Simulation summary

| Crystal | Space group | Case | Method | Remark | Total magnetic moment per atom [μB/atom] |
|---|---|---|---|---|---|
| ScFe6Ge4(0001) surface | R-3m | thickness t = 13.1 Å | r2SCAN meta-GGA | not the ground state | 1.44 |